DFT results

## Zn₂SeTe in #156, (11-20)-oriented surface, film thickness 4.1 Å
GGA-PBEsol results
electron affinity: 3.1 eV

## TiSeTe in #160
PBE+D3(BJ) results
computed band gap: 0.0 eV